Compound  Symmetry  Method  Bulk modulus [GPa]
intermetallic TiAgAl₂  P4/mmm, No. 123  PET-OMAD-S (machine-learned potential)  106